First-principles data

* adsorbed H2 on Ru(0001) with preadsorbed H at 7.9 atoms/nm², 1.02 nm² cell: rev-vdW-DF2 closest H(ads)–Ru(surf) contact 1.75 Å, H–H bond length in the adsorbate 0.90 Å